α-PbO2-type TiO2 with 1 Ga for Ti and 1 Ta for Ti in 16 formula units, lowest arrangement found, stress-free, space group C2 / HSE06 on r²SCAN+rVV10 geometries (remark: not checked against measurements; the α-PbO2-type cell's phonons weren't tested) / computed electronic band gap: 4.2 eV
orthorhombic Pca2₁ HfO2, (111) orientation, -2% biaxial strain, uniform P reversal, SA pathway (O across the cation planes) via Pbcm / HSE06 on r²SCAN+rVV10 geometries / computed electronic band gap (at the transition state): 6.0 eV
wz-ZnO with a cation-site Cd concentration of 25%, (0001) film, ε_xx = ε_yy = +2%, single SQS cell (Zn36Cd12O48) / HSE06 on r²SCAN+rVV10 geometries (remark: this method missed its lab check) / computed electronic band gap (counting any defect levels): 2.0 eV
180-degree domain wall lying in the (100) plane of tetragonal BaTiO3, -1% epitaxial strain, polar axis along the film normal / HSE06 on r²SCAN+rVV10 geometries (remark: not checked against measurements) / computed electronic band gap (of a single domain, on the supercell's k-mesh): 3.4 eV / computed electronic band gap (with the walls, on the supercell's k-mesh): 3.4 eV / valence-band offset relative to a single domain: 0.00 eV / conduction band edge energy referenced to the single-domain conduction band edge: -0.01 eV